Q: What does DFT-HSE06 give for a vacant O site near the interface of orthorhombic-phase HfO2(100) on amorphous SiO2 (orthorhombic HfO2, 1.8 Å from interface 1, Hf CN = 3) (remark: one site in one model; a metastable level; this method missed its lab check)?
A: The optical charge transition level from +1 to 0 with respect to the VBM of orthorhombic-phase HfO2, positive upward is 5.02 eV, the energy gained by relaxing the defect in charge state 0 from the geometry of charge state +1 is 1.05 eV, the optical charge transition level from 0 to +1 with respect to the VBM of orthorhombic-phase HfO2, positive upward is 2.90 eV, the energy gained by relaxing the defect in charge state +1 from the geometry of charge state 0 is 1.07 eV and the total mass-weighted displacement, +1/0 is 3.4 amu^½ Å.